Computed values

Ba3SrPt2O9 in P-3m1, Cs substituting for Ba (9-fold site), 1 in 6 | BEEF-vdW | DOS near E_F (about ±0.4 eV) 0.701 states/eV per atom
hexagonal TaSe2 (tantalum(IV) selenide) in No. 187, La atom occupying a Ta lattice site (LaTa) (site 2 of 3), 1 of 16 replaced | mBEEF (remark: doubtful: the cells may differ in a second way, such as a distortion that only some of them made, so their differences needn't come from the stated change) | DOS near E_F (about ±0.4 eV) 0.545 states/eV per atom
monoclinic Hf3TiC4 in No. 12, Zr atom occupying a Ti lattice site (ZrTi), 1 of 6 replaced | DFT-PBEsol | DOS near E_F (about ±0.4 eV) 0.156 states/eV per atom
tetragonal Nb2WMo in No. 123, neutral Mo-on-Nb antisite (MoNb), 32 atoms per supercell | DFT-PBEsol | DOS near E_F (about ±0.4 eV) 0.620 states/eV per atom
rhombohedral Sc4Ru2GaSn in No. 166, Pb atom occupying a Sn lattice site (PbSn), 1 of 4 replaced | hybrid DFT (HSE06) | DOS near E_F (about ±0.4 eV) 0.400 states/eV per atom
trigonal Ti2Ge in No. 157, Zn atom occupying a Ge lattice site (ZnGe) (site 1 of 2), 1 of 9 replaced | DFT (r2SCAN) | DOS near E_F (about ±0.4 eV) 0.721 states/eV per atom
CoTeS2 in R-3m | hybrid DFT (HSE06) | DOS near E_F (about ±0.4 eV) 0.230 states/eV per atom
tetragonal Cd2SnSiAs4 in No. 121 | mBEEF | DOS near E_F (about ±0.4 eV) 0.113 states/eV per atom